First-principles data

We ran r2SCAN + spin-orbit coupling on n-type conduction in Sr(ClO4)2·4H2O (No. 2) and found that its highest power factor over relaxation time (300 K) is 3.1 ×10¹⁰ W/(m K² s), its highest power factor over relaxation time (600 K) is 8.7 ×10¹⁰ W/(m K² s) and its highest power factor over relaxation time (900 K) is 16 ×10¹⁰ W/(m K² s).
When n-type conduction in BiGeTe3 (No. 12) is calculated with HSE06 + spin-orbit coupling, the highest power factor over relaxation time (300 K) is 22 ×10¹⁰ W/(m K² s), the highest power factor over relaxation time (600 K) is 33 ×10¹⁰ W/(m K² s) and the highest power factor over relaxation time (900 K) is 38 ×10¹⁰ W/(m K² s).